Calculated properties

At the r2SCAN on HSE06 geometries level, a substitutional Rh impurity at the Hf site in monoclinic hafnium oxide (P2<sub>1</sub>/c) (charge +2, spin 3/2, about C1 symmetry, nucleus: O with 1 Rh at 1.90 Å and 2 Hf at 2.11 to 2.17 Å, 1.9 Å from the atom with the most spin) (remark: a lower, rearranged state exists; in a test radical the isotropic part was over 25% off the all-electron value) shows an isotropic part of the ¹⁷O hyperfine tensor of -6.94 MHz and a ¹⁷O anisotropic hfi parameter (A∥ − a)/2 of -8.33 MHz.

At the PBEsol on HSE06 geometries level, a substitutional Ga impurity at the Zr site complexed with a substitutional Ti impurity at the Zr site in monoclinic zirconia (P2<sub>1</sub>/c) (charge 0, spin 1/2, about C1 symmetry, nucleus: O with 1 Ti at 2.08 Å and 3 Zr at 2.19 to 2.38 Å, 2.47 Å from the atom with the most spin) (remark: a lower, rearranged state exists) shows an isotropic part of the ¹⁷O hyperfine tensor of -15.6 MHz, a ¹⁷O anisotropic hfi parameter (A∥ − a)/2 of -16.7 MHz and an integrated spin magnetization in the atom's Voronoi volume of 0.105 electrons.

At the r2SCAN on HSE06 geometries level, a substitutional Fe impurity at the Ti site in rutile titanium dioxide (P4<sub>2</sub>/mnm) (charge -1, spin 5/2, about D2h symmetry, nucleus: O with 3 Ti at 1.95 to 1.98 Å, 4.52 Å from the atom with the most spin, mean of 2 alike) (remark: in a test radical the isotropic part was over 25% off the all-electron value) shows an isotropic part of the ¹⁷O hyperfine tensor of -0.32 MHz and a ¹⁷O anisotropic hfi parameter (A∥ − a)/2 of -0.19 MHz.

At the DD-PBE0 on HSE06 geometries level, a substitutional Ge impurity at the Y site complexed with a substitutional N impurity at the O site in cubic yttrium oxide (Ia-3) (charge +1, spin 1/2, on the Y site with 6 O at a mean 2.28 Å, about C1 symmetry, nucleus: O with 1 Ge at 1.83 Å and 3 Y at 2.38 to 2.48 Å, 2.84 Å from the atom with the most spin) shows an isotropic part of the ¹⁷O hyperfine tensor of -5.56 MHz, a ¹⁷O anisotropic hfi parameter (A∥ − a)/2 of -3.73 MHz, a ¹⁷O quadrupolar coupling constant C<sub>Q</sub> of -5.02 MHz and an integrated spin magnetization in the atom's Voronoi volume of 0.019 electrons.

According to DD-PBE0 on HSE06 geometries, a substitutional Ti impurity at the Hf site complexed with a vacancy on the O sublattice in zircon-type hafnium silicate (charge -2, spin 1, about Cs symmetry, nucleus: O with 1 Si at 1.61 Å, 1 Hf at 2.17 Å and 1 Ti at 2.21 Å, 2.21 Å from the atom with the most spin, mean of 2 alike) has an isotropic part of the ¹⁷O hyperfine tensor of 2.24 MHz, a ¹⁷O anisotropic hfi parameter (A∥ − a)/2 of -0.58 MHz, a ¹⁷O quadrupolar coupling constant C<sub>Q</sub> of -2.91 MHz and an integrated spin magnetization in the atom's Voronoi volume of 0.024 electrons.

At the r2SCAN on HSE06 geometries level, Cr on Hf's site in HfZrO4 (Pc) (polar orthorhombic phase, Hf and Zr in alternate (001) planes, charge 0, spin 1, about C1 symmetry, nucleus: O with 1 Cr at 1.87 Å and 2 Zr at 2.08 to 2.21 Å, 1.87 Å from the atom with the most spin) (remark: in a test radical the isotropic part was over 25% off the all-electron value) shows an isotropic part of the ¹⁷O hyperfine tensor of 2.05 MHz and a ¹⁷O anisotropic hfi parameter (A∥ − a)/2 of -4.11 MHz.

At the DD-PBE0 on HSE06 geometries level, a substitutional N impurity at the O site complexed with a substitutional Na impurity at the Zn site in zinc oxide (charge +2, spin 1, about C1 symmetry, nucleus: O with 4 Zn at 1.93 to 1.98 Å, 3.15 Å from the atom with the most spin) shows an isotropic part of the ¹⁷O hyperfine tensor of -3.74 MHz, a ¹⁷O anisotropic hfi parameter (A∥ − a)/2 of -1.49 MHz, a ¹⁷O quadrupolar coupling constant C<sub>Q</sub> of -0.52 MHz and an integrated spin magnetization in the atom's Voronoi volume of 0.015 electrons.

At the PBEsol on HSE06 geometries level, Ga on Al's site next to interstitial O in alpha-Al2O3 (R-3c) (charge +1, spin 1/2, about C1 symmetry, nucleus: O with 1 O at 1.32 Å and 1 Al at 1.77 Å, part of the defect and with the most spin) shows an isotropic part of the ¹⁷O hyperfine tensor of -18.2 MHz, a ¹⁷O anisotropic hfi parameter (A∥ − a)/2 of -79.8 MHz, a ¹⁷O quadrupolar coupling constant C<sub>Q</sub> of 14.0 MHz and an integrated spin magnetization in the atom's Voronoi volume of 0.437 electrons.

At the HSE06 level, a substitutional Ti impurity at the Mg site in magnesium oxide (charge 0, spin 1, about C2h symmetry, nucleus: O with 5 Mg at 2.07 to 2.12 Å and 1 Ti at 2.14 Å, 2.14 Å from the atom with the most spin, mean of 4 alike) shows an isotropic part of the ¹⁷O hyperfine tensor of 1.16 MHz, a ¹⁷O anisotropic hfi parameter (A∥ − a)/2 of -1.84 MHz, a ¹⁷O quadrupolar coupling constant C<sub>Q</sub> of 0.49 MHz, an EFG asymmetry parameter η of 0.87, an integrated spin magnetization in the atom's Voronoi volume of 0.034 electrons and a p contribution to the site's PAW-sphere spin magnetisation of 0.005 electrons.

According to r2SCAN on HSE06 geometries, Ga on Ge's site next to Si on Ge's site in rutile GeO2 (P42/mnm) (charge 0, spin 1/2, about Cs symmetry, nucleus: O with 1 Si at 1.84 Å, 1 Ge at 2.05 Å and 1 Ga at 2.08 Å, with the most spin) (remark: in a test radical the isotropic part was over 25% off the all-electron value) has an isotropic part of the ¹⁷O hyperfine tensor of -60.4 MHz and a ¹⁷O anisotropic hfi parameter (A∥ − a)/2 of -76.1 MHz.

According to HSE06, a substitutional S impurity at the O site complexed with a substitutional Zr impurity at the Si site in α-quartz silica (charge +1, spin 1/2, about C1 symmetry, nucleus: O with 1 Si at 1.61 Å and 1 Zr at 1.94 Å, 2.82 Å from the atom with the most spin) has an isotropic part of the ¹⁷O hyperfine tensor of -14.7 MHz, a ¹⁷O anisotropic hfi parameter (A∥ − a)/2 of -5.28 MHz, a ¹⁷O quadrupolar coupling constant C<sub>Q</sub> of -2.76 MHz, an EFG asymmetry parameter η of 0.22, an integrated spin magnetization in the atom's Voronoi volume of 0.034 electrons and a N<sub>s</sub>↑ − N<sub>s</sub>↓ in the atom's PAW sphere of 0.002 electrons.

At the r2SCAN on HSE06 geometries level, a substitutional C impurity at the O site complexed with a substitutional Fe impurity at the Ga site in beta-gallium oxide (C2/m) (charge +3, spin 2, on the Ga site with 6 O at a mean 2.00 Å and the O site with 3 Ga at a mean 1.87 Å, about Cs symmetry, nucleus: O with 1 C at 1.29 Å and 1 Ga at 1.96 Å, 2.71 Å from the atom with the most spin, mean of 2 alike) (remark: in a test radical the isotropic part was over 25% off the all-electron value) shows an isotropic part of the ¹⁷O hyperfine tensor of -3.52 MHz and a ¹⁷O anisotropic hfi parameter (A∥ − a)/2 of -1.44 MHz.

At the HSE06 level, W on In's site next to a vacancy of In in bixbyite In2O3 (Ia-3) (charge +1, spin 1/2, on the In site with 6 O at a mean 2.18 Å and the In site with 6 O at a mean 2.19 Å, about C1 symmetry, nucleus: O with 3 In at 2.16 to 2.30 Å, with the most spin) (remark: this charge is never the stable one) shows an isotropic part of the ¹⁷O hyperfine tensor of -44.8 MHz, a ¹⁷O anisotropic hfi parameter (A∥ − a)/2 of -129 MHz, a ¹⁷O quadrupolar coupling constant C<sub>Q</sub> of -14.3 MHz, an EFG asymmetry parameter η of 0.18, an integrated spin magnetization in the atom's Voronoi volume of 0.891 electrons and a N<sub>s</sub>↑ − N<sub>s</sub>↓ in the atom's PAW sphere of 0.012 electrons.